- gas-phase abstraction Cu(P(CH3)3)(acac) + CH3 → Cu(CH3C(O)CHC(CH2)O)(P(CH3)3) + CH4, acac: acetylacetonate: ωB97X-D3(BJ) C–H interatomic distance for the bond that reacts in the first reactant 1.10 Å, Mayer bond order of the reacting C-H bond in the first reactant 0.96, Cu Hirshfeld charge (first reactant) 0.29 e, first-reactant Hirshfeld net charge on the reacting C -0.12 e
- the gas-phase abstraction Ga(C2H5)3 + CF3 → Ga(C2H4)(C2H5)2 + CHF3: ωB97X-D3(BJ) C–H interatomic distance for the bond that reacts in the first reactant 1.10 Å, Mayer bond order of the reacting C-H bond in the first reactant 0.97, Ga Hirshfeld charge (first reactant) 0.50 e, first-reactant Hirshfeld net charge on the reacting C -0.13 e
- the reactant complex of the gas-phase abstraction Nb((CH3)3CN)(N(CH3)2)3 + CH3 → Nb(CH3C(CH2)(CH3)N)(N(CH3)2)3 + CH4, doublet: ωB97X-D3(BJ) length of the C–H bond that is cleaved in the reaction 1.10 Å, Mayer bond index of the C-H bond that the reaction cleaves 0.96, d(C–H) for the bond formed by the reaction 3.22 Å, bond order (Mayer) of the C–H bond formed on going from reactants to products 0.00
- product complex of the gas-phase abstraction Pt(MeCp)(CH3)3 + O → Pt(MeCp)(CH2)(CH3)2 + OH, S = 1: ωB97X-D3(BJ) length of the C–H bond that is cleaved in the reaction 2.05 Å, Mayer bond index of the C-H bond that the reaction cleaves 0.14, d(O–H) for the bond formed by the reaction 0.99 Å, bond order (Mayer) of the O–H bond formed on going from reactants to products 0.90